Simulation summary

According to r2SCAN on HSE06 geometries, interstitial C in wurtzite AlN (P63mc) (charge +1, spin 1/2, about Cs symmetry, nucleus: N with 1 C at 1.24 Å and 2 Al at 1.91 Å, with the most spin) has a C_Q(¹⁴N) of 2.29 MHz and a net spin within the atom's Voronoi cell of 0.463 electrons.
At the r2SCAN with half a core hole level, an O atom (neighbours Ga at 1.82 Å (which has 4 O), In at 2.08 Å (5 O), In at 2.18 Å (5 O)) in low-density amorphous InGaZnO4 (4.75 g/cm³) (defect-free, quenched sample 1, 1 eV broadening, energy scale calibrated to ZnO's measured peak) (remark: not checked against measurements; a learned potential made the glass) shows a maximum cross-section σ_max of the 1st of 3 O K-edge absorption peaks of 0.96 Mb, a σ_peak (O K-edge, 2nd of 3 peaks) of 0.84 Mb and a peak absorption cross section σ_peak at the oxygen K edge (3rd peak out of 3) of 0.68 Mb.